Computed values

compound & case & functional & remark & isotropic hyperfine constant a(²⁵Mg) [MHz] & anisotropic ²⁵Mg hyperfine coupling constant b (A∥ = a + 2b) [MHz] \\
\hline
magnesium monoxide (MgO) & Fe substituting for Mg, charge 0, spin 2, about C2h symmetry, nucleus: Mg with 6 O at 2.09 to 2.10 Å, 4.22 Å from the atom with the most spin, mean of 2 alike & HSE & the isotropic part lacks core polarization & -0.43 & -0.10 \\